DFT results

r2SCAN predicts that Hf$_4$CuSi$_4$ (C2/m) has an interband imaginary permittivity ε″ at 0.5 eV of 21, an interband imaginary permittivity ε″ at 0.75 eV of 29, an interband imaginary permittivity ε″ at 1 eV of 33, an interband imaginary permittivity ε″ at 1.25 eV of 31, an interband imaginary permittivity ε″ at 1.5 eV of 24 and an interband imaginary permittivity ε″ at 2 eV of 20.